Calculated properties

According to r2SCAN, the Mg<sub>Hf</sub>-Si<sub>Hf</sub> associate in monoclinic hafnium oxide (P2<sub>1</sub>/c, monoclinic) (in the q = -2 charge state) (remark: such values missed their lab check) has a ΔE<sub>B</sub>(O 1s) w.r.t. perfect bulk (initial-state approx., 1 atom, 1.0 Å from defect center) of -0.38 eV, a ΔE<sub>B</sub>(O 1s) w.r.t. perfect bulk (initial-state approx., 1 atom, 1.7 Å from defect center) of -0.49 eV, an O 1s binding energy shift from the defect-free crystal in the initial-state approximation, for one atom 2.5 Å from the defect centre (lower value of 2 site types at this distance) of -0.80 eV, an initial-state O 1s core-level binding energy shift relative to the pristine crystal for an atom 2.5 Å from the defect center (higher value of 2 inequivalent site types at that distance) of 0.21 eV, a ΔE<sub>B</sub>(O 1s) w.r.t. perfect bulk (initial-state approx., 1 atom, 2.7 Å from defect center) of -0.98 eV and a ΔE<sub>B</sub>(O 1s) w.r.t. perfect bulk (initial-state approx., 1 atom, 2.8 Å from defect center) of -0.85 eV. According to r2SCAN, the F<sub>O</sub>-Mg<sub>Si</sub> associate in α-quartz silica (P3<sub>2</sub>21, trigonal) (in the q = -1 charge state) (remark: such values missed their lab check) has a ΔE<sub>B</sub>(O 1s) w.r.t. perfect bulk (initial-state approx., 1 atom, 4.0 Å from defect center) of -0.61 eV, a ΔE<sub>B</sub>(O 1s) w.r.t. perfect bulk (initial-state approx., 1 atom, 4.3 Å from defect center) of -0.69 eV and a ΔE<sub>B</sub>(O 1s) w.r.t. perfect bulk (initial-state approx., 1 atom, 4.6 Å from defect center) of -1.09 eV. According to r2SCAN, the Zn<sub>Al</sub>-V<sub>O</sub> associate in α-alumina (in the q = +1 charge state) (remark: such values missed their lab check) has an O 1s binding energy shift from the defect-free crystal in the initial-state approximation, for one atom 3.0 Å from the defect centre (lower value of 2 site types at this distance) of -0.08 eV, an initial-state O 1s core-level binding energy shift relative to the pristine crystal for an atom 3.0 Å from the defect center (higher value of 2 inequivalent site types at that distance) of 0.59 eV, a ΔE<sub>B</sub>(O 1s) w.r.t. perfect bulk (initial-state approx., 1 atom, 3.2 Å from defect center) of 0.91 eV, a ΔE<sub>B</sub>(O 1s) w.r.t. perfect bulk (initial-state approx., 1 atom, 3.4 Å from defect center) of 0.90 eV and a ΔE<sub>B</sub>(O 1s) w.r.t. perfect bulk (initial-state approx., 1 atom, 4.5 Å from defect center) of 0.67 eV.